Pb₃Cd₃SSe₅ (space group P3m1) by r²SCAN → formation energy -0.60 eV per atom
Rb5CuAs2 (space group R-3m) by GGA-PBEsol → calculated smallest direct gap 0.772 eV